Simulation summary

amorphous InGaZnO4 (cooled at 3 K/ps), O atom (bonded to 3 In and 1 Zn at 2.05 to 2.15 Å), defect-free, quenched sample 8 / HSE06 on r2SCAN geometries (remark: such values missed their lab check; a learned potential made the glass) / quadrupole coupling C_Q of ¹⁷O -2.85 MHz